tetragonal SiWO$_5$ (I4mm, #107) by PET-OMAD-S+D3(BJ) (machine-learned potential) -> frequency of the lowest Γ-point optical mode (negative values denote imaginary frequencies) -194.5 1/cm
BiVTe4 (P2/m) by r²SCAN+rVV10 -> near-Fermi-level density of states (DOS, window half-width ≈ 0.2 eV) 0.552 states/eV per atom, DOS spin polarization near E$_F$ 18.62 %, maximum spin magnetic moment on a single atom 1.614 μB
SnC (P63mc), +3% shear strain between [1-100] and [11-20] by PBEsol -> directionally averaged hole effective mass (harmonic mean) 0.193 m_e, strain-induced change in total energy 3.947 meV/atom, shear stress τ 2.654 GPa
TaW2N3 (Cm) by PBEsol -> near-Fermi-level density of states (DOS, window half-width ≈ 0.2 eV) 0.424 states/eV per atom
tetragonal LaPb$_2$TaO$_6$ (P4/mmm, #123) by SevenNet-0 (machine-learned potential) -> frequency of the lowest Γ-point optical mode (negative values denote imaginary frequencies) -316.5 1/cm
trigonal ZrWS$_3$Te (P3m1, #156) by AM05 -> computed bandgap energy 0.00 eV
monoclinic Hf$_2$GeSiO$_8$ (C2/m, #12) by LDA -> mean atomic volume 10.3 Å³/atom
Ge2SiN4 (Cc), +3% biaxial strain in the (100) plane by PBEsol (remark: doubtful) -> directionally averaged hole effective mass (harmonic mean) 1.335 m_e, strain-induced change in total energy 23.89 meV/atom
Rb3CrCl6 (I4/mmm) by PBEsol -> maximum spin magnetic moment on a single atom 2.821 μB
rhombohedral LaTlSSe (R3m, #160) by MACE-MPA-0 (machine-learned potential) -> mean atomic volume 31.5 Å³/atom
SrHfSb2Se2 (P4mm) by PBE -> theoretical density 7.049 g/cm³, average nearest-neighbor distance 2.886 Å, length of lattice vector a 4.150 Å, c lattice constant 9.133 Å, Se-site bond distance averaged over the first neighbor shell 3.347 Å
trigonal K$_4$Au$_6$S$_5$ (P31m, #157) by PW91 -> electron effective mass 0.69 m_e
PbSi3Ge4 (P3m1), -1.5% biaxial strain in the (0001) plane by PBEsol -> length of lattice vector a 3.951 Å, c lattice constant 27.12 Å, theoretical density 5.271 g/cm³, average nearest-neighbor distance 2.427 Å, minimum first-shell distance around Ge 2.386 Å, longest Ge–neighbour distance in the first coordination sphere 2.724 Å
trigonal Sn$_2$Si (P3m1, #156) by GFN1-xTB (tight binding) (remark: without LO-TO splitting) -> maximum zone-center phonon frequency (no LO-TO splitting) 352 1/cm
monoclinic SnSiO$_4$ (Cc, #9), uniaxial strain ∥ [100]: -1% by PBE -> longest Si–neighbour distance in the first coordination sphere 1.640 Å, average transverse strain 0.471 %
rhombohedral LaSbAl$_2$O$_6$ (R32, #155) by PBE -> theoretical density 6.217 g/cm³, average nearest-neighbor distance 2.014 Å, length of lattice vector a 5.387 Å, c lattice constant 13.09 Å, mean bond length between the Sb site and its 3 nearest neighbours 2.334 Å
tetragonal Hg$_2$SeTe (P$\bar{4}$m2, #115) by MACE-MPA-0 (machine-learned potential) -> mean atomic volume 34.1 Å³/atom
hexagonal cesium graphite (P6/mmm, #191) by PET-OMat-S (machine-learned potential) -> mean atomic volume 14.8 Å³/atom
rhombohedral Zr$_2$WSiO$_8$ (R3m, #160), uniaxial strain ∥ [0001]: +1.5% by r²SCAN -> length of lattice vector a 5.903 Å, c lattice constant 31.07 Å, theoretical density 2.776 g/cm³, average nearest-neighbor distance 1.780 Å, minimum first-shell distance around Zr 1.963 Å, longest Zr–neighbour distance in the first coordination sphere 1.994 Å
triclinic KLi$_4$NbO$_5$ (P$\bar{1}$, #2), ε$_{biax}$ = +3% in the (001) plane, all other strains zero by PET-OMAD-S+D3(BJ) (machine-learned potential) -> strain-induced change in total energy 12.96 meV/atom, mean in-plane stress σ$_∥$ (positive = tensile) 6.253 GPa
cubic HfSc$_3$N$_4$ (Pm$\bar{3}$m, #221), uniaxial strain ∥ [001]: -1.5% by revPBE -> mean atomic volume 11.6 Å³/atom
B2 TiZn (Pm-3m) by LDA -> bulk elastic modulus 139 GPa
trigonal TiNb$_2$N$_3$ (P$\bar{3}$m1, #164) by optB88-vdW -> near-Fermi-level density of states (DOS, window half-width ≈ 0.2 eV) 0.449 states/eV per atom
tetragonal Pb$_2$ZrNbO$_6$ (I4mm, #107) by PBE -> near-Fermi-level density of states (DOS, window half-width ≈ 0.2 eV) 0.375 states/eV per atom
hexagonal sodium arsenide (P6$_3$/mmc, #194) by PET-OMAD-S (machine-learned potential) -> arithmetic mean of the Voigt and Reuss shear moduli 13.91 GPa, Young's modulus (Voigt–Reuss–Hill average) 34.60 GPa, elastic tensor component C$_{11}$ 45.87 GPa, elastic tensor component C$_{12}$ 17.51 GPa, elastic tensor component C$_{13}$ 5.91 GPa, elastic tensor component C$_{33}$ 52.44 GPa
tetragonal Pb$_5$Se$_4$Te (I$\bar{4}$m2, #119) by PBEsol (remark: doubtful) -> directionally averaged hole effective mass (harmonic mean) 0.485 m_e
orthorhombic GaAl$_2$Sb$_3$ (Imm2, #44) by r²SCAN -> mean atomic volume 29.3 Å³/atom
monoclinic antimony tribromide (C2/m, #12) by PBE+D3(BJ) -> mean bond length between the Sb site and its 6 nearest neighbours 2.829 Å
PdP2 (C2/c) by SevenNet-l3i5 (machine-learned potential) -> ΔE$_f$ -0.45 eV per atom
orthorhombic Ba$_2$ZrTiO$_6$ (Pmm2, #25), at a pressure of 12 GPa by r²SCAN+D3(BJ)-ATM -> computed smallest direct gap 2.964 eV
monoclinic HZO (P2$_1$/m, #11), biaxial ε$_∥$ = +1.2%, (010) plane by PBE -> computed smallest direct gap 4.316 eV
monoclinic ZrSi$_2$O$_6$ (C2, #5) by PBEsol (remark: without LO-TO splitting) -> maximum zone-center phonon frequency (no LO-TO splitting) 1065 1/cm